First-principles data

DFT-r2SCAN run on ScIr₂Ga₇ (I4/mmm, no. 139) finished: elongation of the equilibrium shape = 1, flatness of the equilibrium shape = 1.036, share of the equilibrium shape on its main form of face = 28 %, mean surface energy of the equilibrium shape = 1.17 J/m², formation energy of a 5 nm particle = -0.348 eV per atom, sphericity of the equilibrium shape = 0.96
DFT-r2SCAN run on Zr₅InPb₃ (P6₃/mcm, no. 193) finished: elongation of the equilibrium shape = 1.03, flatness of the equilibrium shape = 1, share of the equilibrium shape on its main form of face = 44 %, mean surface energy of the equilibrium shape = 1.30 J/m², formation energy of a 5 nm particle = -0.176 eV per atom, sphericity of the equilibrium shape = 0.94
DFT-r2SCAN run on TaNb₄C₅ (Immm, no. 71) finished: elongation of the equilibrium shape = 1, flatness of the equilibrium shape = 1.007, mean surface energy of the equilibrium shape = 1.60 J/m², formation energy of a 5 nm particle = -0.482 eV per atom, sphericity of the equilibrium shape = 0.81
r2SCAN+rVV10 run on K₂S₅ (P2₁2₁2₁, no. 19) finished: elongation of the equilibrium shape = 1.04, flatness of the equilibrium shape = 1.025, share of the equilibrium shape on its main form of face = 27 %, mean surface energy of the equilibrium shape = 0.26 J/m², formation energy of a 5 nm particle = -0.669 eV per atom, sphericity of the equilibrium shape = 0.91
r2SCAN+rVV10 run on Cu₂GaAlS₄ (I-4, no. 82) finished: elongation of the equilibrium shape = 1.26, flatness of the equilibrium shape = 1, share of the equilibrium shape on its main form of face = 53 %, mean surface energy of the equilibrium shape = 0.76 J/m², formation energy of a 5 nm particle = -0.726 eV per atom, sphericity of the equilibrium shape = 0.92
DFT-r2SCAN run on AlB2-type YbB₂ finished: elongation of the equilibrium shape = 1.13, flatness of the equilibrium shape = 1, mean surface energy of the equilibrium shape = 1.707 J/m², formation energy of a 5 nm particle = -0.335 eV per atom, sphericity of the equilibrium shape = 0.93
DFT-r2SCAN run on Ba₄Nb₃O₁₀ (I4/mmm, no. 139) finished: elongation of the equilibrium shape = 1, flatness of the equilibrium shape = 2.24, share of the equilibrium shape on its main form of face = 54 %, mean surface energy of the equilibrium shape = 0.816 J/m², formation energy of a 5 nm particle = -2.969 eV per atom, sphericity of the equilibrium shape = 0.80
DFT-r2SCAN run on Mn₅Fe (Cmmm, no. 65) finished: elongation of the equilibrium shape = 1.05, flatness of the equilibrium shape = 1.02, mean surface energy of the equilibrium shape = 1.93 J/m², formation energy of a 5 nm particle = 0.239 eV per atom
DFT-r2SCAN run on Cr₂Ga (I4/mmm, no. 139) finished: elongation of the equilibrium shape = 1.06, flatness of the equilibrium shape = 1, share of the equilibrium shape on its main form of face = 36 %, mean surface energy of the equilibrium shape = 1.73 J/m², formation energy of a 5 nm particle = 0.110 eV per atom, sphericity of the equilibrium shape = 0.94
r2SCAN+rVV10 run on ScMo (P4/nmm, no. 129) finished: elongation of the equilibrium shape = 1, flatness of the equilibrium shape = 1.87, share of the equilibrium shape on its main form of face = 46 %, mean surface energy of the equilibrium shape = 1.578 J/m², formation energy of a 5 nm particle = 0.299 eV per atom, sphericity of the equilibrium shape = 0.85
DFT-r2SCAN run on Sc₂MgCu₃ (P-3m1, no. 164) finished: elongation of the equilibrium shape = 1, flatness of the equilibrium shape = 1.006, mean surface energy of the equilibrium shape = 1.38 J/m², formation energy of a 5 nm particle = -0.040 eV per atom, sphericity of the equilibrium shape = 0.94
r2SCAN+rVV10 run on BaGa₂Se₂S₂ (Cccm, no. 66) finished: elongation of the equilibrium shape = 1.7, flatness of the equilibrium shape = 1.075, share of the equilibrium shape on its main form of face = 49 %, mean surface energy of the equilibrium shape = 0.46 J/m², formation energy of a 5 nm particle = -1.225 eV per atom, sphericity of the equilibrium shape = 0.88
r2SCAN+rVV10 run on Sc₂BiSe (R-3m, no. 166) finished: elongation of the equilibrium shape = 1.02, flatness of the equilibrium shape = 1, share of the equilibrium shape on its main form of face = 100 %, mean surface energy of the equilibrium shape = 0.617 J/m², formation energy of a 5 nm particle = -1.182 eV per atom, sphericity of the equilibrium shape = 0.81
DFT-r2SCAN run on antiperovskite Ca₃PbO (Pm-3m, no. 221) finished: elongation of the equilibrium shape = 1, flatness of the equilibrium shape = 1, share of the equilibrium shape on its main form of face = 58 %, mean surface energy of the equilibrium shape = 0.936 J/m², formation energy of a 5 nm particle = -1.600 eV per atom, sphericity of the equilibrium shape = 0.97
DFT-r2SCAN run on CrGe₂ (P6₂22, no. 180) finished: elongation of the equilibrium shape = 1.01, flatness of the equilibrium shape = 1, mean surface energy of the equilibrium shape = 0.748 J/m², formation energy of a 5 nm particle = 0.271 eV per atom, sphericity of the equilibrium shape = 0.96
DFT-r2SCAN run on Sc5Zr5Ga6 (Amm2) finished: elongation of the equilibrium shape = 1, flatness of the equilibrium shape = 1.18, mean surface energy of the equilibrium shape = 1.66 J/m², formation energy of a 5 nm particle = -0.319 eV per atom, sphericity of the equilibrium shape = 0.97
DFT-r2SCAN run on Rb₅DyO₄ (Pmmn, no. 59) finished: elongation of the equilibrium shape = 1, flatness of the equilibrium shape = 1.47, share of the equilibrium shape on its main form of face = 43 %, mean surface energy of the equilibrium shape = 0.31 J/m², formation energy of a 5 nm particle = -1.757 eV per atom, sphericity of the equilibrium shape = 0.883
r2SCAN+rVV10 run on Ba2Mg2P3 (C2/m) finished: elongation of the equilibrium shape = 1, flatness of the equilibrium shape = 1.142, share of the equilibrium shape on its main form of face = 28 %, mean surface energy of the equilibrium shape = 0.74 J/m², formation energy of a 5 nm particle = -0.990 eV per atom, sphericity of the equilibrium shape = 0.90
DFT-r2SCAN run on TiO₂-II finished: elongation of the equilibrium shape = 1.073, flatness of the equilibrium shape = 1.09, share of the equilibrium shape on its main form of face = 54 %, mean surface energy of the equilibrium shape = 1.09 J/m², formation energy of a 5 nm particle = -3.230 eV per atom, sphericity of the equilibrium shape = 0.94; vs observed: TiO2 (rutile, P42/mnm): mean surface energy 2.2 J/m² (surface enthalpy)
r2SCAN+rVV10 run on La₄NiSn₈ (Pmm2, no. 25) (remark: with most of the surface rearranged) finished: elongation of the equilibrium shape = 1.04, flatness of the equilibrium shape = 1.002, share of the equilibrium shape on its main form of face = 34 %, mean surface energy of the equilibrium shape = 0.99 J/m², formation energy of a 5 nm particle = -0.528 eV per atom, sphericity of the equilibrium shape = 0.95
DFT-r2SCAN run on CaFe2O4-type MgAl₂O₄ finished: elongation of the equilibrium shape = 1.07, flatness of the equilibrium shape = 1.32, share of the equilibrium shape on its main form of face = 36 %, mean surface energy of the equilibrium shape = 1.54 J/m², formation energy of a 5 nm particle = -3.075 eV per atom, sphericity of the equilibrium shape = 0.903; vs observed: MgAl2O4 (spinel, Fd-3m): mean surface energy 1.8 J/m² (surface enthalpy, average over faces, derived indirectly, oxide melt solution calorimetry)
DFT-r2SCAN run on Hf₂TlC (P6₃/mmc, no. 194) finished: elongation of the equilibrium shape = 1.02, flatness of the equilibrium shape = 1, share of the equilibrium shape on its main form of face = 40 %, mean surface energy of the equilibrium shape = 1.93 J/m², formation energy of a 5 nm particle = -0.448 eV per atom, sphericity of the equilibrium shape = 0.94
r2SCAN+rVV10 run on tetragonal Cu₂CdGeSe₄ finished: elongation of the equilibrium shape = 1, flatness of the equilibrium shape = 1.35, mean surface energy of the equilibrium shape = 0.57 J/m², formation energy of a 5 nm particle = -0.296 eV per atom, sphericity of the equilibrium shape = 0.94
DFT-r2SCAN run on ScHf₂N₃ (P-3m1, no. 164) finished: elongation of the equilibrium shape = 1, flatness of the equilibrium shape = 1.006, share of the equilibrium shape on its main form of face = 98 %, mean surface energy of the equilibrium shape = 1.65 J/m², formation energy of a 5 nm particle = -1.859 eV per atom, sphericity of the equilibrium shape = 0.81
r2SCAN+rVV10 run on Sr₂Mg₁₂Pd₇ (P-6, no. 174) finished: elongation of the equilibrium shape = 1.04, flatness of the equilibrium shape = 1, share of the equilibrium shape on its main form of face = 46 %, mean surface energy of the equilibrium shape = 1.015 J/m², formation energy of a 5 nm particle = -0.325 eV per atom, sphericity of the equilibrium shape = 0.96
r2SCAN+rVV10 run on K₃SiTe₃ (C2/m, no. 12) finished: elongation of the equilibrium shape = 1.13, flatness of the equilibrium shape = 1.04, share of the equilibrium shape on its main form of face = 35 %, mean surface energy of the equilibrium shape = 0.33 J/m², formation energy of a 5 nm particle = -0.876 eV per atom, sphericity of the equilibrium shape = 0.923
r2SCAN+rVV10 run on B8 AlAs (remark: with most of the surface rearranged) finished: elongation of the equilibrium shape = 1.19, flatness of the equilibrium shape = 1, share of the equilibrium shape on its main form of face = 80 %, mean surface energy of the equilibrium shape = 0.71 J/m², formation energy of a 5 nm particle = -0.218 eV per atom, sphericity of the equilibrium shape = 0.93
DFT-r2SCAN run on Sr₂MnO₄ (I4/mmm, no. 139) finished: elongation of the equilibrium shape = 1, flatness of the equilibrium shape = 1.591, share of the equilibrium shape on its main form of face = 47 %, mean surface energy of the equilibrium shape = 0.93 J/m², formation energy of a 5 nm particle = -2.666 eV per atom, sphericity of the equilibrium shape = 0.82
DFT-r2SCAN run on Pd₁₃Ge₂ (P-1, no. 2) finished: elongation of the equilibrium shape = 1.02, flatness of the equilibrium shape = 1.01, share of the equilibrium shape on its main form of face = 15 %, mean surface energy of the equilibrium shape = 1.45 J/m², formation energy of a 5 nm particle = -0.044 eV per atom, sphericity of the equilibrium shape = 0.94
DFT-r2SCAN run on ZrW₂O₈ (P2₁3, no. 198) (remark: with most of the surface rearranged) finished: elongation of the equilibrium shape = 1, flatness of the equilibrium shape = 1, share of the equilibrium shape on its main form of face = 39 %, mean surface energy of the equilibrium shape = 0.62 J/m², formation energy of a 5 nm particle = -2.569 eV per atom, sphericity of the equilibrium shape = 0.95
r2SCAN+rVV10 run on tI32-BaGe₃ finished: elongation of the equilibrium shape = 1.24, flatness of the equilibrium shape = 1, share of the equilibrium shape on its main form of face = 36 %, mean surface energy of the equilibrium shape = 0.71 J/m², formation energy of a 5 nm particle = -0.235 eV per atom, sphericity of the equilibrium shape = 0.97
r2SCAN+rVV10 run on Zr₅Sb₃ (P6₃/mcm, no. 193) finished: elongation of the equilibrium shape = 1, flatness of the equilibrium shape = 1.11, share of the equilibrium shape on its main form of face = 28 %, mean surface energy of the equilibrium shape = 1.453 J/m², formation energy of a 5 nm particle = -0.544 eV per atom, sphericity of the equilibrium shape = 0.97